Simulation summary

| crystal | space group | theory | remark | orientationally averaged effective hole mass (harmonic average) [m_e] |
|---|---|---|---|---|
| Pb3BaHF7 | Amm2 | DFT-PBE | doubtful | 4.484 |